{"compound": "BaCuFP", "space_group": "P4/nmm", "method": "WC", "formation enthalpy [eV/atom]": -1.88}
{"compound": "Cd2Hg2S3Se", "space_group": "Pmm2", "method": "PET-MAD-S 1.6 (machine-learned potential)", "remark": "without LO-TO splitting", "maximum zone-center phonon frequency (no LO-TO splitting) [1/cm]": 264}
{"compound": "As2CdK4", "space_group": "R-3m", "method": "PET-OMAD-S (machine-learned potential)", "formation enthalpy [eV/atom]": -0.39}
{"compound": "Ba3O4Pt", "space_group": "I4/mmm", "method": "DFT (r2SCAN)", "formation enthalpy [eV/atom]": -2.33}
{"compound": "NaCl-type strontium oxide", "system": "+3.6% shear, axes [001] and [110]", "method": "DFT (r2SCAN)", "frequency of the lowest Γ-point optical mode (negative values denote imaginary frequencies) [1/cm]": 214.6}
{"compound": "ordered InP0.6As0.2Sb0.2", "space_group": "Cm", "method": "PET-MAD-S 1.6 (machine-learned potential)", "formation enthalpy [eV/atom]": -0.32}
{"compound": "AgBiF4", "space_group": "I41/amd", "system": "+0.8% biaxial strain parallel to (001)", "method": "PET-MAD-S 1.6 (machine-learned potential)", "frequency of the lowest Γ-point optical mode (negative values denote imaginary frequencies) [1/cm]": 63.28}
{"compound": "Ba3As2 (barium arsenide)", "space_group": "P-3m1", "method": "PET-OMAD-S (machine-learned potential)", "mean atomic volume [Å³/atom]": 36.6}
{"compound": "C4SiTaTi2", "space_group": "P3m1", "method": "WC", "mean atomic volume [Å³/atom]": 12.6}
{"compound": "orthorhombic antimony sulfide", "measured": "band gap = 1.7 eV (0 K)", "method": "evGW@r2SCAN", "calculated E_gap [eV]": 1.80}
{"compound": "ordered PbHf0.5Zr0.5O3", "space_group": "P1", "method": "DFT (PBEsol)", "effective mass of electrons [m_0]": 0.33}
{"compound": "Ag5Sr", "space_group": "F-43m", "method": "MN15-L", "mean density of states in a window of roughly ±0.2 eV centred on EF [states/eV per atom]": 0.483}
{"compound": "ordered Cd0.6Hg0.4S0.2Te0.8", "space_group": "R3m", "method": "DFT (PBEsol)", "elastic modulus C44 [GPa]": 12.08, "Poisson's ratio from the Hill-averaged bulk and shear moduli": 0.356, "polycrystalline longitudinal elastic wave velocity vl [km s⁻¹]": 3.075, "transverse sound velocity vt of the polycrystalline aggregate [km s⁻¹]": 1.454, "elastic Debye temperature θD [K]": 152.9}
{"compound": "Ir3NiSi2", "space_group": "P-4m2", "method": "DFT-LDA", "mean atomic volume [Å³/atom]": 13.9}
{"compound": "La4Y2SnSiC2", "space_group": "I4/mmm", "method": "DFT (r2SCAN)", "formation enthalpy [eV/atom]": -0.55}
{"compound": "B7P2Bi3Sb2", "space_group": "R3m", "method": "DFT (r2SCAN)", "mean atomic volume [Å³/atom]": 17.3}
{"compound": "Si2CSn", "space_group": "Fmm2", "system": "-3% biaxial strain in the (010) plane", "method": "BEEF-vdW", "frequency of the lowest Γ-point optical mode (negative values denote imaginary frequencies) [1/cm]": 143.1}
{"compound": "BiF6Y", "space_group": "Fm-3m", "method": "DFT-LDA", "formation enthalpy [eV/atom]": -3.39}
{"compound": "Cu2LiY3", "space_group": "P4/mmm", "method": "hybrid DFT (HSE06)", "elastic modulus C33 [GPa]": 58.51, "elastic modulus C44 [GPa]": 30.25, "Poisson's ratio from the Hill-averaged bulk and shear moduli": 0.258, "polycrystalline longitudinal elastic wave velocity vl [km s⁻¹]": 4.144, "transverse sound velocity vt of the polycrystalline aggregate [km s⁻¹]": 2.368, "elastic Debye temperature θD [K]": 276.6}
{"compound": "PbSe2 (lead diselenide)", "space_group": "Pa-3", "method": "SevenNet-0 (machine-learned potential)", "mean atomic volume [Å³/atom]": 32.4}
{"compound": "ordered PbS0.5Te0.5", "space_group": "R-3m", "method": "DD-r2SCANH", "calculated direct gap Eg,dir [eV]": 0.968}
{"compound": "PbSnSSe", "space_group": "R3m", "system": "+1.6% uniaxial strain along [1-100]", "method": "DFT-LDA", "mean atomic volume [Å³/atom]": 25.5}
{"compound": "BaBrCl", "space_group": "Pnma", "method": "DFT (r2SCAN)", "remark": "without LO-TO splitting", "maximum zone-center phonon frequency (no LO-TO splitting) [1/cm]": 165}
{"compound": "ordered In0.5Ga0.25Al0.25Sb", "space_group": "Pmm2", "method": "DFT (PBEsol)", "remark": "without LO-TO splitting", "maximum zone-center phonon frequency (no LO-TO splitting) [1/cm]": 309}